When an ordered monolayer of the thiol C4H10S (R-SH → RS* + ½ H2, R = butyl) on bare CoSi2(111), ending in a Si-Co-Si trilayer (5.47 molecules per nm², 2 per cell) is calculated with optB88-vdW on rev-vdW-DF2 geometries (remark: not checked against measurements), the reaction energy per molecule relative to the uncoated surface and gas-phase molecules (negative = favorable) is -1.19 eV.